DFT results

monoclinic sodium yttrium chloride [P2₁/c, No. 14] by r2SCAN+rVV10 → mean force-constant self-term for Na 30 N/m, mean force-constant self-term for Y 175 N/m, mean force-constant self-term for Cl 58 N/m